DFT results

When Al2Ga4P2As3Sb (Cm) is calculated with PET-MAD-S 1.6 (machine-learned potential), the G_Hill is 40.76 GPa, the polycrystalline Young's modulus (Hill) is 101.8 GPa, the Γ-point frequency of the computational cell's topmost phonon branch is 385.0 1/cm, the ΔH_mix relative to Ga6P2As3Sb (Cm) and Al6P2As3Sb (Cm) is 2.294 meV per atom, the Voigt-Reuss-Hill Poisson ratio ν_VRH is 0.249 and the H_V (empirical estimate) is 6.155 GPa.
We ran MACE-MPA-0 (machine-learned potential) on Al4MgZnO8 (F-43m, No. 216) and found that its G_Hill is 98.86 GPa, its polycrystalline Young's modulus (Hill) is 253.1 GPa, its Γ-point frequency of the computational cell's topmost phonon branch is 726.6 1/cm, its ΔH_mix relative to Al2ZnO4 (Fd-3m) and Al2MgO4 (Fd-3m) is -3.492 meV per atom, its Voigt-Reuss-Hill Poisson ratio ν_VRH is 0.280 and its longitudinal sound speed in the polycrystalline material is 9.033 km s⁻¹.
We ran PET-MAD-S 1.6 (machine-learned potential) on Ti2TaNbRu4 (P4/mmm, No. 123) and found that its G_Hill is 81.87 GPa, its polycrystalline Young's modulus (Hill) is 210.5 GPa, its C11 is 273.3 GPa, its C12 is 105.8 GPa, its C13 is 111.6 GPa and its C33 is 266.9 GPa.
When ordered Sn0.5Ge0.125Si0.375 (Pm, No. 6) is calculated with SevenNet-l3i5 (machine-learned potential), the G_Hill is 22.24 GPa, the polycrystalline Young's modulus (Hill) is 59.30 GPa, the Voigt-Reuss-Hill Poisson ratio ν_VRH is 0.333 and the H_V (empirical estimate) is 3.358 GPa.
When Li3Al2GaS6 (C2, No. 5) is calculated with MACE-MPA-0+D3(BJ) (machine-learned potential), the G_Hill is 18.43 GPa, the polycrystalline Young's modulus (Hill) is 45.06 GPa, the Γ-point frequency of the computational cell's topmost phonon branch is 523.2 1/cm and the ΔH_mix relative to LiAlS2 (P-4m2) and LiGaS2 (P-4m2) is -0.366 meV per atom.
We ran MACE-MPA-0 (machine-learned potential) on AlIn3Ga2As6 (P1) and found that its G_Hill is 25.04 GPa, its polycrystalline Young's modulus (Hill) is 65.64 GPa, its Γ-point frequency of the computational cell's topmost phonon branch is 322.1 1/cm and its ΔH_mix relative to In2GaAs3 (Imm2) and Al2GaAs3 (Imm2) is 7.884 meV per atom.
We ran PET-OMat-S (machine-learned potential) on CoCu (C2/m, No. 12) and found that its G_Hill is 55.89 GPa, its polycrystalline Young's modulus (Hill) is 151.0 GPa, its Voigt-Reuss-Hill Poisson ratio ν_VRH is 0.351, its longitudinal sound speed in the polycrystalline material is 5.216 km s⁻¹, its aggregate shear-wave velocity V_S is 2.498 km s⁻¹ and its θ_D from elastic constants is 372.1 K.
When Pt2LiAg3H4 (C2, No. 5) is calculated with PET-OMat-S (machine-learned potential), the G_Hill is 18.01 GPa, the polycrystalline Young's modulus (Hill) is 50.21 GPa, the Γ-point frequency of the computational cell's topmost phonon branch is 1920 1/cm, the Voigt-Reuss-Hill Poisson ratio ν_VRH is 0.394, the longitudinal sound speed in the polycrystalline material is 3.169 km s⁻¹ and the aggregate shear-wave velocity V_S is 1.326 km s⁻¹.
When Ga4Al3InN8 (R-3m) is calculated with PET-OMat-S+D3(BJ) (machine-learned potential), the G_Hill is 142.2 GPa, the polycrystalline Young's modulus (Hill) is 351.6 GPa, the C11 is 451.1 GPa, the C12 is 123.7 GPa, the C13 is 91.19 GPa and the C33 is 488.9 GPa.
When Fe5Co4Ni (P4/mmm, No. 123) is calculated with SevenNet-l3i5 (machine-learned potential) (remark: doubtful: it relaxed to a cell whose proportions differ from the given one's by over 8%), the G_Hill is 63.48 GPa, the polycrystalline Young's modulus (Hill) is 165.0 GPa, the C11 is 170.8 GPa, the C12 is 91.36 GPa, the C13 is 157.6 GPa and the C33 is 243.3 GPa.
Experiment gives Ag (Fm-3m) a shear modulus of 30.3 GPa (fcc), a Young's modulus of 83 GPa (polycrystal, annealed, commercial purity), a C11 of 124 GPa (A1, single crystal, 298 K, adiabatic), a C12 of 89.7 GPa (fcc, single crystal, 298 K), a C44 of 46.1 GPa (single crystal) and a Poisson's ratio of 0.38 (298 K). When silver is calculated with EAM (force field), the G_Hill is 29.86 GPa, the polycrystalline Young's modulus (Hill) is 81.77 GPa, the C11 is 124.8 GPa, the C12 is 93.82 GPa, the C44 is 46.27 GPa and the Voigt-Reuss-Hill Poisson ratio ν_VRH is 0.369.
We ran LDA on W2MoSi6 (C222, No. 21) (remark: doubtful) and found that its G_Hill is 160.8 GPa, its polycrystalline Young's modulus (Hill) is 393.1 GPa, its Voigt-Reuss-Hill Poisson ratio ν_VRH is 0.222, its longitudinal sound speed in the polycrystalline material is 7.127 km s⁻¹, its aggregate shear-wave velocity V_S is 4.260 km s⁻¹ and its θ_D from elastic constants is 594.5 K.